Simulation summary

## LiBa7Cu4Ir4O24 in #1
r2SCAN+U results
formation energy: -1.76 eV per atom

## Zn4In3GaAs4Te4 in #8
r2SCAN+rVV10 results
Eb (hydrogenic donor): 5.6 meV
orbit radius of a donor electron in the hydrogenic model: 101.9 Å
static relative permittivity εr screening a point charge: 12.7

## B13N11 in #12
r2SCAN results
formation energy: -1.11 eV per atom

## La2WO6(110) slab in #68
r2SCAN results
E_surf: 0.84 J m⁻²

## Tc3RuO in P-3m1
r2SCAN results
calculated bandgap: 0.00 eV

## Sr2Fe2O5 in #46
r2SCAN+U results
formation energy: -2.42 eV per atom
experimental value: formation enthalpy -509.6 kcal/mol (298 K)

## Cu4Al3Te7 in #44
r2SCAN results
bulk modulus K: 56 GPa

## Nb2B in I4/mcm, (211) surface
r2SCAN results
work function Φ: 4.32 eV